Simulation summary

With HSE06-D3(BJ), we obtain for the band of the bend of OH bonded to Hf and Si (the lower in wavenumber of 2 such; one mode per cell) at the reacting site after the step (O)2HfCl2* + H2O → (O)2HfCl(OH)* + HCl (earlier: HfCl4 binds at O-H and loses Cl as HCl, then the grafted group loses Cl as HCl to another O-H) on amorphous SiO2 with 4.1 OH per nm² (1.5 nm² cell) (remark: such values missed their lab check in r2SCAN+rVV10; one small patch, and a learned potential made the glass; the product may have lower forms; less sure, as it couples to atoms that were held) a vibrational frequency in the harmonic approximation of 507 cm-1.